Calculated properties

compound & symmetry & functional & remark & result \\
\hline
GaIn & Cmcm & GGA-PBEsol & - & mean atomic volume 22 Å3/atom \\
In₂ZnGeN₄ & I4̄2m & HSE06 hybrid DFT & - & lowest zone-center optical phonon frequency (negative if imaginary) 144.2 cm-1 \\
LiSn2I5 & C2 & DFT-LDA & doubtful: it includes the strain energy of another functional's geometry & heat of formation -1.0 eV/atom \\
Zn₂Rh₂LaB & P4/mmm & GGA-PBEsol & without LO-TO splitting & highest optical phonon frequency at Γ 576 cm-1 \\
TiAgCuFr₂Se₄ & C222 & HSE06 hybrid DFT & - & heat of formation -1.1 eV/atom \\
AlInSb₂ & R3m & r2SCAN meta-GGA & - & mean atomic volume 32 Å3/atom \\
RbCsTeF₄Br₂ & I4̄m2 & HSE06 hybrid DFT & - & bulk elastic modulus 12 GPa \\
AgZnGaS3 & Cm & HSE06 hybrid DFT & - & mean atomic volume 21 Å3/atom \\